Calculated properties

r²SCAN run on Ti2CoIr2CuGa2 [P-4m2] finished: minimum titanium–cobalt bond distance d_min = 2.60 Å, minimum titanium–iridium bond distance d_min = 2.60 Å, minimum cobalt–gallium bond distance d_min = 2.61 Å, minimum iridium–gallium bond distance d_min = 2.61 Å, minimum copper–gallium bond distance d_min = 2.62 Å
HSE06 run on BaGeRuO5 [C2/c, monoclinic] finished: calculated bandgap = 2.1 eV
r²SCAN run on HgBeSe2 [P-4m2, tetragonal] finished: band gap Eg neglecting spin-orbit coupling (r2SCAN) = 0.97 eV
r²SCAN run on Pa3N4Se [P4/mmm] finished: magnetic moment = 0.1 μ_B/atom